Calculated properties

## WTaSi2 (space group No. 187)
DFT (PBEsol) results
density of states N(E) averaged over approximately EF ± 0.2 eV: 0.469 states/eV per atom
mean carrier speed at the Fermi energy: 4.764 10⁵ m/s
VRH shear modulus G: 56.08 GPa
aggregate Young's modulus Y (VRH): 154.3 GPa
elastic modulus C11: 210.7 GPa
elastic modulus C12: 182.5 GPa

## Cd2OTe (space group I-42d)
DFT-LDA results
density of states N(E) averaged over approximately EF ± 0.2 eV: 0.123 states/eV per atom

## MnRh (space group Pm-3m), +2.4% biaxial strain in the (110) plane, other dimensions held
PBEsol+SOC results
density of states N(E) averaged over approximately EF ± 0.2 eV: 0.870 states/eV per atom
largest local magnetic moment (spin contribution): 3.512 Bohr magnetons
largest magnitude of the atomic orbital moment μL: 0.026 Bohr magnetons
experiment: unstrained MnRh (tetragonal CuAu (L1_0) type, P4/mmm): ordered moment = 2.3 μB (for Mn, 77 K, neutron diffraction)

## LaIrCu (space group No. 74)
DFT-LDA results
density of states N(E) averaged over approximately EF ± 0.2 eV: 0.476 states/eV per atom

## ordered Zr0.25Ti0.75N (space group No. 139)
WC results
density of states N(E) averaged over approximately EF ± 0.2 eV: 0.416 states/eV per atom

## Zr4CN3 (space group I4/mmm)
HSE06 hybrid DFT results
density of states N(E) averaged over approximately EF ± 0.2 eV: 0.232 states/eV per atom

## VAg2 (space group Cmcm)
BLYP results
remark: not the ground state
density of states N(E) averaged over approximately EF ± 0.2 eV: 0.987 states/eV per atom
spin polarisation of the electronic states near the Fermi level: 49.75 %
largest local magnetic moment (spin contribution): 1.752 Bohr magnetons

## TiNb4 (space group No. 12)
optB88-vdW results
density of states N(E) averaged over approximately EF ± 0.2 eV: 1.536 states/eV per atom